DFT results

- cobalt at the Σ5 (310)[001] symmetric tilt grain boundary in bcc niobium, 1 solute atom per 0.86 nm²: r²SCAN (remark: not checked against measurements; the two sides sheared, so it depends on the coverage) free-surface segregation energy from a substitutional site in bulk Nb (negative if bound) (solute left where the cleavage finds it) 0.05 eV